| formula | symmetry | system | theory | remark | result |
|---|---|---|---|---|---|
| alpha-germanium(IV) nitride | - | negative charge carriers (e⁻) | HSE06 + SOC | - | thermopower at 300 K for a doping level of 1e+18 cm⁻³ -326 μV/K; thermopower at 300 K for a doping level of 1e+19 cm⁻³ -146 μV/K; thermopower at 300 K for a doping level of 1e+20 cm⁻³ -40 μV/K |
| Sr4Mg3F14 | P-62m | negative charge carriers (e⁻) | HSE06 + SOC | - | thermopower at 300 K for a doping level of 1e+18 cm⁻³ -412 μV/K; thermopower at 300 K for a doping level of 1e+19 cm⁻³ -220 μV/K; thermopower at 300 K for a doping level of 1e+20 cm⁻³ -72 μV/K |
| tin niobate | C2/c | holes | HSE06 + SOC | - | thermopower at 300 K for a doping level of 1e+18 cm⁻³ 539 μV/K; thermopower at 300 K for a doping level of 1e+19 cm⁻³ 342 μV/K; thermopower at 300 K for a doping level of 1e+20 cm⁻³ 156 μV/K; thermopower at 300 K for a doping level of 1e+21 cm⁻³ 36 μV/K |
| CaTiTeO6 | P-31c | holes | HSE06 + SOC | The holes are so heavy that they may hop rather than move in bands, which the calculation assumes | thermopower at 300 K for a doping level of 1e+18 cm⁻³ 810 μV/K; thermopower at 300 K for a doping level of 1e+19 cm⁻³ 612 μV/K; thermopower at 300 K for a doping level of 1e+20 cm⁻³ 414 μV/K; thermopower at 300 K for a doping level of 1e+21 cm⁻³ 216 μV/K |
| AgPtAsS2 | Cmc21 | negative charge carriers (e⁻) | HSE06 + SOC | - | thermopower at 300 K for a doping level of 1e+18 cm⁻³ -426 μV/K; thermopower at 300 K for a doping level of 1e+19 cm⁻³ -239 μV/K; thermopower at 300 K for a doping level of 1e+20 cm⁻³ -111 μV/K; thermopower at 300 K for a doping level of 1e+21 cm⁻³ -50 μV/K |
| ZnSn2O5 | Cmcm | electrons | r²SCAN + SOC | - | thermopower at 300 K for a doping level of 1e+18 cm⁻³ -316 μV/K; thermopower at 300 K for a doping level of 1e+19 cm⁻³ -138 μV/K; thermopower at 300 K for a doping level of 1e+20 cm⁻³ -36 μV/K |
| RbCu2TaTe4 | Ama2 | holes | r²SCAN + SOC | The undoped crystal's own electrons and holes change the coefficient by 10 μV/K or more up to 10¹⁸ per cm³ at 900 K, and the second set's often at heavier doping and lower temperature too. Those values hang on the gap, and on giving electrons and holes the same relaxation time. r2SCAN usually makes a gap too narrow. HSE06 gives these bands a gap of 1.70 eV | thermopower at 300 K for a doping level of 1e+18 cm⁻³ 527 μV/K; thermopower at 300 K for a doping level of 1e+19 cm⁻³ 331 μV/K; thermopower at 300 K for a doping level of 1e+20 cm⁻³ 155 μV/K; thermopower at 300 K for a doping level of 1e+21 cm⁻³ 50 μV/K |
| SmMgIn | P-62m | electrons | r²SCAN + SOC | The undoped crystal's own electrons and holes change the coefficient by 10 μV/K or more up to 10²¹ per cm³ at 300 K, up to 10²¹ at 600 K and up to 10²¹ at 900 K, and the second set's often at heavier doping and lower temperature too. Those values hang on the overlap, and on giving electrons and holes the same relaxation time. r2SCAN can close a real gap. In the DFT code and without spin-orbit coupling, HSE06 gives these bands no gap | thermopower at 300 K for a doping level of 1e+18 cm⁻³ -15 μV/K; thermopower at 300 K for a doping level of 1e+19 cm⁻³ -15 μV/K; thermopower at 300 K for a doping level of 1e+20 cm⁻³ -15 μV/K; thermopower at 300 K for a doping level of 1e+21 cm⁻³ -22 μV/K |
| BiAlS3 | P21/c | electrons | r²SCAN + SOC | - | thermopower at 300 K for a doping level of 1e+18 cm⁻³ -661 μV/K; thermopower at 300 K for a doping level of 1e+19 cm⁻³ -463 μV/K; thermopower at 300 K for a doping level of 1e+20 cm⁻³ -267 μV/K; thermopower at 300 K for a doping level of 1e+21 cm⁻³ -84 μV/K |
| Ag2GaAlS4 | I-4 | electrons | r²SCAN + SOC | - | thermopower at 300 K for a doping level of 1e+18 cm⁻³ -300 μV/K; thermopower at 300 K for a doping level of 1e+19 cm⁻³ -126 μV/K; thermopower at 300 K for a doping level of 1e+20 cm⁻³ -34 μV/K |
| lithium triniobate | C2/c | holes | r²SCAN + SOC | - | thermopower at 300 K for a doping level of 1e+18 cm⁻³ 669 μV/K; thermopower at 300 K for a doping level of 1e+19 cm⁻³ 471 μV/K; thermopower at 300 K for a doping level of 1e+20 cm⁻³ 281 μV/K; thermopower at 300 K for a doping level of 1e+21 cm⁻³ 132 μV/K |
| vacancy-ordered double perovskite cesium hexachlorozirconate | - | negative charge carriers (e⁻) | r²SCAN + SOC | - | thermopower at 300 K for a doping level of 1e+18 cm⁻³ -743 μV/K; thermopower at 300 K for a doping level of 1e+19 cm⁻³ -545 μV/K; thermopower at 300 K for a doping level of 1e+20 cm⁻³ -346 μV/K; thermopower at 300 K for a doping level of 1e+21 cm⁻³ -148 μV/K |